Calculated properties

According to r2SCAN, orthorhombic Ba₂CaPd (Pnna) has a partial DOS of Ba 5d states at E_F per eV and Ba atom of 0.50, a partial DOS of Ca 3d states at E_F per eV and Ca atom of 0.19 and a partial DOS of Pd 4d states at E_F per eV and Pd atom of 0.022.